The reaction Ru(EtCp)2 → C14H17Ru* + H* (by C-H scission; Ru(EtCp)2 = bis(ethylcyclopentadienyl)ruthenium) at a full inhibitor layer of (dimethylamino)dimethyl(3,3,3-trifluoropropyl)silane (bound by SiMe2(C2H4CF3)(NMe2) → SiC7H15NF3* + ½ H2; 1.9 per nm²) on clean Ru(0001) (1.57 nm² cell, gas at 10 Pa) was studied in transition-state theory on optB88-vdW//r2SCAN+rVV10 (remark: not checked against measurements; an unconfirmed saddle; may include the layer's own decomposition; other bonds change too; the inhibitors move aside, over an unknown barrier; the true top may be higher; with estimated vibrations), where its lg of the reactive collision probability at the surface at 250 °C equals 0.0.
Within transition-state theory on optB88-vdW//r2SCAN+rVV10, the reaction Mo(MeCp)(CO)2(NO) → O* + C8H7MoNO2* (Mo(MeCp)(CO)2(NO) = dicarbonyl(methylcyclopentadienyl)(nitrosyl)molybdenum) at a full inhibitor layer of aniline (bound by aniline → C6H6N* + ½ H2; 2.7 per nm²), less one molecule per cell, on clean W(110) (1.48 nm² cell, gas at 10 Pa) (remark: not checked against measurements; an upper limit; with estimated vibrations) is found to have a lg of the reactive collision probability at the surface at 250 °C of 0.0.
Within transition-state theory on optB88-vdW//r2SCAN+rVV10, the reaction [C4H12NSi]* + Mo(PhEt)2 → [C4H12NSi]Mo(PhEt)* + PhEt (Mo(PhEt)2 = bis(ethylbenzene)molybdenum) at a full inhibitor layer of bis(dimethylamino)dimethylsilane (bound by SiMe2(NMe2)2 + H* → SiC4H12N* + C2H7N; 2.1 per nm²) on amorphous SiO₂ with 4.1×10¹⁴ OH/cm² (1.45 nm² cell, gas at 10 Pa) (remark: not checked against measurements; from a constrained structure, not a true saddle; one patch of a glass that a learned potential made; the slab has a lower form; with estimated vibrations) is found to have a lg of the reactive collision probability at the surface at 250 °C of -15.7.
The reaction RuO4 → RuO3* + O* at a full inhibitor layer of diethyl sulfide (bound by Et2S → C2H5S* + C2H5*; 2.2 per nm²), less one molecule per cell, on bare TiN(100) surface (1.78 nm² cell, gas at 10 Pa) was studied in transition-state theory on rev-vdW-DF2//r2SCAN+rVV10 (remark: not checked against measurements; from a constrained structure, not a true saddle; no saddle was found; with estimated vibrations), where its lg of the reactive collision probability at the surface at 250 °C equals 0.0.